First-principles data

Compound & Symmetry & Theory & Formation energy from the elements [eV/atom] \\
\hline
Li3Rh4SiB2 & P4/mbm, tetragonal & PBE & -0.50 \\
LiAsO2 & Pca21, orthorhombic & r²SCAN & -1.71 \\
RbSrBi & P-62m & r2SCAN+rVV10 & -0.79 \\
potassium lithium zinc chloride (KLiZnCl4) & I-4, tetragonal & r2SCANh & -1.87 \\
K2ZnSiS4 & C2 & r2SCAN+rVV10 & -1.19 \\
LiCr2O4 & Pmc21 & r²SCAN & -2.33 \\
rubidium manganese chloride (RbMnCl4) & Pm, monoclinic & PBE & -1.36 \\
lithium chromium fluoride (LiCr2F6) & P321, trigonal & r2SCAN+U & -2.96 \\